Simulation summary

Calculations on a neutral 180-degree domain wall in single-layer GeSe with the SnS structure (at +2% strain along the armchair axis with the other axis held, started between two rows, two walls per 6 cells) with DFT (LDA) (remark: not checked against measurements; the wall may be at a saddle, and functionals differ widely) yield a domain wall formation energy (< 0 when stripe domains are lower in energy) of 38.03 meV/Å and a max. polar off-centering between DWs divided by the monodomain value of 0.38.
With r2SCAN+rVV10, we obtain for an uncharged 180° domain wall in an SnS-type monolayer of PbGeS2 (Ge and S above, Pb and S below) (started on a row with an upper metal, two walls per 6 cells) (remark: not checked against measurements; the wall may be at a saddle, and functionals differ widely) a domain wall formation energy (< 0 when stripe domains are lower in energy) of 86.19 meV/Å and a max. polar off-centering between DWs divided by the monodomain value of 1.12.